Simulation summary

Q: What does PBEsol give for the AlInAsSb(112̄0) surface [R3m] (d_slab = 6.5 Å)?
A: The ionization energy is 4.95 eV.

Task: estimate the PBE+D3(BJ) result for the zincblende gallium arsenide(110) surface (d_slab = 6.0 Å).
Answer: surface energy σ 0.85 J/m2
Experimentally, the (110) surface of GaAs (F-43m) has a surface energy of 0.86 J/m² (zinc-blende, (110) face).

Task: estimate the LDA result for the Pb_Ga defect in cubic gallium antimonide (1 out of 16) (remark: doubtful: it includes the strain energy of another functional's geometry).
Answer: substitution energy E_sub 0.94 eV

Task: estimate the PBE result for a thin (001)-oriented layer of CuAl (thickness ≈ 13 Å, indices referred to the ordered cell).
Answer: a 2.854 angstrom, length of lattice vector b 8.736 angstrom, mean nearest-neighbour distance 2.490 angstrom and z_max − z_min of the atomic positions 11.17 angstrom

Q: What does optB88-vdW give for the fcc ruthenium(311) surface (d_slab = 4.6 Å) (remark: doubtful: it includes the strain energy of another functional's geometry)?
A: The surface energy σ is 3.06 J/m2.

Task: estimate the PBEsol+D3(BJ) result for the neutral Se_Sb defect (next to 3 Se and 3 Te) in a sheet of BiSb₃Se₃Te₃ (20-atom cell, μi = μi(pure element)) (remark: doubtful: it includes the strain energy of another functional's geometry).
Answer: defect formation energy 1.39 eV

Task: estimate the PBEsol result for Bi substituting for Sn (next to 2 S and 4 Se) in a sheet of Sn2GeSSe5 (1 in 6) (remark: doubtful).
Answer: E_vac − EF 5.96 eV

Q: What does PBE+D3(BJ) give for ordered GeAs₀.₅P₀.₅ [Cm] (remark: doubtful: the gap is so narrow that the bands may be inverted)?
A: The me* is 0.13 m₀.

Task: estimate the PBEsol result for the neutral V_B defect in Ga₃BP₃Sb [P3m1] (32-atom supercell).
Answer: density of states within about 0.4 eV of the Fermi energy 0.167 states/eV per atom

Task: estimate the PET-OMat-S (machine-learned potential) result for a (100)-oriented surface of CrTaO₄ (chromium tantalate) [Cmmm] (d_slab = 12.9 Å).
Answer: surface energy σ 1.82 J/m2

Q: What does PBE give for ReMo₃ [Pm3̄n]?
A: The volume is 15.7 Å^3/atom.

Task: estimate the PET-MAD-S 1.6 (machine-learned potential) result for Al₃In₂As₄Sb [R3m].
Answer: lowest optical phonon frequency at Γ (imaginary shown as negative) 34.33 cm^-1

Q: What does LDA give for the chalcopyrite copper indium sulfide(110) surface (d_slab = 9.9 Å) (remark: doubtful: it includes the strain energy of another functional's geometry)?
A: The surface energy σ is 0.59 J/m2.

Task: estimate the PBEsol result for the Ba_La defect in Fe₂LaCeSi₂ [P4mm] (1 out of 4).
Answer: substitution energy E_sub 1.40 eV

Q: What does PBE give for the ordered Cd₀.₈Zn₀.₂Te(100) surface [Imm2] (d_slab = 9.2 Å)?
A: The ionization energy is 5.30 eV.

Q: What does PBE give for the ordered Ge₀.₂₅Si₀.₇₅(010) surface [P2₁/m] (5.8-Å-thick slab passivated with hydrogen)?
A: The electron affinity χ is 3.08 eV.